compound & space group & case & theory & remark & result \\
\hline
MgZnO2 (Pmc21) with In on 6.25% of the Zn sites (1.3×10²¹ cm⁻³) & - & ordered alloy, periodic array of neutral dopants, at the undoped r2SCAN lattice, no spin-orbit coupling & HSE06 on r²SCAN geometries & not checked against measurements & no. of mobile electrons per dopant atom 1; calculated Eg (undoped host) 3.844 eV \\
W replacing Hf near the interface of amorphous HfO₂ on a single WS₂ layer & - & d = 2.3 Å from interface 1 into a-HfO₂, local coordination 6 × O & HSE06+D3(BJ) & one site in one model; not converged with the cell's size; this method missed its lab check & effective correlation energy U_eff at charge state +1 0.26 eV \\
clean C(100)-(2×1) surface of diamond, with symmetric dimers, after uptake of 2.0 Cl atoms/nm² & - & reaction HCl(g) → Cl(surface) + 1/2 H2(g), surface unit cell of 1.01 nm² & HSE06//r²SCAN+rVV10 & r2SCAN+rVV10 missed its lab check on metals; r2SCAN+rVV10's magnetism here may be an artefact & cumulative average reaction energy up to this coverage, starting from zero -1.07 eV \\
4H-SiC & - & (P_Si + V_Si) complex, global-minimum configuration found for each charge state & DFT (r2SCAN) & not checked against measurements & lowest eigenvalue of the elastic dipole tensor in charge state -1, with the Fermi level at the VBM (positive for lattice expansion) -1.8 eV; P2 (principal elastic dipole components ordered P1 ≤ P2 ≤ P3, positive = expansive), q = -1, EF = E_VBM -0.4 eV; largest principal elastic dipole component, q = -1, Fermi level referenced to and set at the VBM (positive sign for lattice dilation) 4.5 eV \\
quartz (SiO₂) & #154 & (Al_Si + Liᵢ) complex, global-minimum configuration found for each charge state & DD-r²SCAN & the supercell may bias an open shell's anisotropy; not checked against measurements & change in formation energy per unit tensile biaxial strain in the (001) plane for charge state +1 with the Fermi level at the valence band maximum -66 meV/%; dE_f/dε for uniaxial stress ∥ [100] (ε > 0 in tension, q = +1, EF = E_VBM, min. over orientations) -39 meV/%; max ∂E_form/∂ε for [100] uniaxial stress, tension positive, maximum taken over orientations, charge state q = +1, εF = VBM -8 meV/% \\
fluorite CaF₂ & - & (Mg_Ca + V_Ca) complex, in the most stable geometry along its diffusion pathway & DD-r²SCAN & not checked against measurements & relaxation volume in charge state -2 with the Fermi level at the valence band maximum 9.2 Å³; relaxation volume for q = -2, EF at the CBM -13.6 Å³ \\
amorphous In-Ga-Zn oxide (In:Ga:Zn = 4:1:1) & - & O atom (bonded to 3 In at 2.07 to 2.23 Å), defect-free, quenched sample 6 & r²SCAN with semicore states & such values missed their lab check; a learned potential made the glass & ¹⁷O quadrupolar coupling constant C_Q 4.08 MHz \\
RhAl & Pm-3m & randomly placed Si atoms on Al sites, 11.8 per 100 lattice sites, or 24% of the Al sites & DFT (PBEsol) & a cell changed shape, which a film might not allow & Fermi-level DOS per atom 0.45 states/(eV atom) \\
aqueous conversion of [Co(C6H8N3O2)(H2O)3]⁺ (octahedral, quartet, ligand bound by 1 amine N, 1 carboxyl O and 1 ring N, protonated at ring N) to [Co(C6H8N3O2)(H2O)2]⁺ (square pyramidal, quartet, ligand bound by 1 amine N, 1 carboxyl O and 1 ring N, protonated at ring N) & - & balanced by liquid water; ligand, in any protonation state: L-histidinate & r²SCAN-D4/SMD//B3LYP-D4 with no outer waters & not checked against measurements & ΔG° at 25 °C 14.3 kJ/mol \\
zircon-type HfSiO₄ & - & (P_Si + Hᵢ) complex, charge -2, atom: Si with 1 H at 1.55 Å, 4 O at 1.73 to 1.78 Å and 1 P at 2.30 Å, 1.5 Å from the defect & DFT (r2SCAN) & - & QTAIM atomic charge of Si in the ground state 3.10 e; Si Bader charge variation ΔQ with respect to the perfect lattice -0.09 e \\
the reaction Si3H8* → SiH3SiHSiH3* + H* on Si-terminated IrSi(011) (axes b < a < c) precovered with 8.9 Cl per nm² & - & 1.57 nm² cell & RPBE//rev-vdW-DF2 & not checked against measurements; the layer rearranges into a higher form than its reference, and a lower one may exist & reaction energy at infinite separation of the adsorbed species 0.81 eV \\
clean (110) surface of InP & - & N atom (bonded to 2 C and Si) of intact adsorbed SiMe2(NMe2)2, adsorbate coverage of 0.68 per nm² & r²SCAN on r²SCAN+rVV10 geometries & - & atoms-in-molecules (AIM) charge on N in the ground state -1.58 e; Q_Bader of N (final state, incl. core-hole charge) -1.34 e; Bader electrons gained by the adsorbate upon core-hole creation (overestimates the charge transfer) 0.11 \\
ligand redistribution AlHF₂(g) + BH₃(g) → AlH₂F(g) + BH₂F(g) & - & - & ωB97X-D3(BJ) & - & S(products) − S(reactants) at 298 K and 1 bar 10.7 J/(mol K); ΔZPE_rxn -0.2 kJ/mol \\
Mo on Si's site near the interface of amorphous SiO2 on monolayer MoS2 & - & 4.2 Å into the amorphous SiO2 from interface 2, at a site bonded to 4 O & HSE06+D3(BJ) & one site in one model; this method missed its lab check & Fermi-contact term A_iso for Mo-95, atom of highest spin density, q = +1 69.9 MHz \\
GaP(001)-(2×2), H-covered & - & neutral Bi atom on P's site, 1.18 nm² periodic cell with one H atom on every dimer & RPBE//r²SCAN+rVV10 & r2SCAN+rVV10 missed its lab check & segregation energy from the ninth atomic layer to the top atomic layer (a threefold site next to one anion) (negative if favourable) -1.61 eV; ΔE_seg, 9th → 3rd atomic layer (< 0 if favourable) -0.67 eV; ΔE_seg, 9th → 5th atomic layer (< 0 if favourable) -0.06 eV; segregation energy from the ninth to the seventh atomic layer (negative if favourable) -0.12 eV \\
normally bonded Si-Si pair near the interface between SiO₂ and the (001) face of Si₀.₅Ge₀.₅ constrained to the Si in-plane lattice parameter & - & 1.5 Å into the Si0.5Ge0.5 from interface 1, at a site bonded to 1 Ge + 1 O + 2 Si & hybrid DFT (HSE06) & one site in one model; this method missed its lab check & Fermi-contact term A_iso for Ge-73, atom of highest spin density, q = -1 -149.3 MHz \\
polar orthorhombic (Pca21) ZrO2 & - & (101) film at 0% biaxial strain, uniform polarization reversal with oxygen crossing the cation planes, through Pbcm & DFT (LDA) & the same calculation in r2SCAN+rVV10 missed its lab check; real films switch at far lower fields & forward intrinsic coercive field (maximum-slope estimate from the switching path) 15.0 MV/cm; intrinsic coercive field from the maximum slope of the switching path, backward 15.0 MV/cm \\
amorphous indium gallium oxide with an atomic In:Ga ratio of 1:5 & - & O atom (neighbours Ga at 1.88 Å (which has 5 O), Ga at 1.91 Å (5 O), Ga at 1.95 Å (5 O)), defect-free, melt-quenched sample 2, broadened by 1 eV, energy scale aligned to the experimental peak of ZnO & r²SCAN with half a core hole & such values missed their lab check; a learned potential made the glass & O K-edge absorption threshold (taken at a cross-section of 0.25 Mb) 532.62 eV; O K-edge XAS centroid (528–548 eV) 539.42 eV; 1st peak energy in O K-XANES (of 4 peaks) 534.3 eV; E_peak (O K-edge XAS, 2nd of 4 peaks) 536.6 eV; hν at O K-edge XAS peak 3 of 4 540.7 eV; X-ray absorption peak energy Ep (O K edge, 4th of 4 peaks) 544.5 eV \\
adsorbed CH₂CH₂I on Rh(111) with preadsorbed PF₃ at 3.0 per nm² & - & 1.01 nm² surface supercell & rev-vdW-DF2 & an adsorbed state may be short-lived & minimum adsorbate–surface C–Rh distance 2.12 Å; minimum adsorbate–surface I–Rh distance 2.63 Å; C-H bond length of the adsorbed species 1.10 Å; intra-adsorbate C–C bond length 1.48 Å; C-I bond length of the adsorbed species 2.28 Å \\
clean monoclinic HfO₂(1̄11) surface & - & O atom (bonded to C and Si) of intact adsorbed Si(OEt)4, adsorbate coverage of 0.76 per nm² & HSE06 ΔSCF on r²SCAN+rVV10 geometries & not checked against measurements & O 1s core-level shift relative to O bonded to C and Si in gas-phase TEOS -0.21 eV \\
zincblende GaP & - & point defect P_Ga, total magnetic moment 0 μB for q = 0 and 1 μB for q = -1 & DFT (r2SCAN) & such values missed their lab check & photoluminescence linewidth at 0 K for recombination of a valence-band hole with the defect in charge state -1 0.18 eV \\
gas-phase dissociative electron attachment e⁻ + GaCp3 → GaCp2⁻ (rearranged) + Cp & - & - & PBE0-D3(BJ)//ωB97X-D3(BJ) & not checked against measurements & thermodynamic threshold energy at 0 K -0.17 eV \\
a Ga dangling bond (backed by three N) near the interface of SiO2 on the polar faces of GaN & - & 0.7 Å into the GaN from interface 1, the Ga face, (0001), of GaN against SiO2, total charge 0, reaction: among the atoms of Ga-H + HF, a step that breaks Ga-O and F-H and forms Ga-F and H-H & RPBE & one path at one site in one model; the H2 is bound to the site; an end point may not be fully relaxed; not checked against measurements & E_rel of the initial state (ref. charge-neutral passivated site alone and free HF) 0.26 eV \\
bixbyite Y₂O₃ & - & (Al_Y + Hf_Y) complex, global-minimum configuration found for each charge state & hybrid DFT (HSE06) & not checked against measurements & relaxation volume of the defect with charge 0 -13.3 Å³ \\